{"compound": "α-quartz SiO2(10-10) with 7.6 vicinal silanols per nm²", "system": "band of the O-H stretch of hydrogen-bonded OH bonded to Hf and Si (the lower in wavenumber of 2 such; one mode per cell) at the reacting site after the step O-H* + HfCl4 → O-HfCl3* + HCl, 1.3 nm² cell", "method": "r2SCAN+rVV10", "remark": "such values missed their lab check in r2SCAN+rVV10; the product may have lower forms; rough for a hydrogen-bonded group", "Morse-corrected vibrational frequency [cm⁻¹]": 3120}